We ran TM on K_La in Al2LaBaO6 (space group Fm-3m, no. 225) (site fraction 1/4) (remark: doubtful: it includes the strain energy of another functional's geometry) and found that its substitution energy is 7.91 eV.

When neutral Fe_Al (8-fold site) in AlFe2Si (space group Pm-3m, no. 221) (simulation box of 32 atoms) is calculated with r2SCAN, the mean outward shift of the defect site's first shell of neighbours is -0.031 Å and the largest shift of a host atom is 0.031 Å.

When an Ag8Ge(100) slab (space group I4/mmm, no. 139) (12.9-Å-thick slab) is calculated with r²SCAN+SOC, the density of states within about 0.2 eV of the Fermi level is 0.275 states/eV per atom.

We ran r2SCAN on a Cu4Pd4Mn(110) slab (space group I4/mmm, no. 139) (11.1-Å-thick slab) and found that its net magnetic moment is 0.51 μB per atom.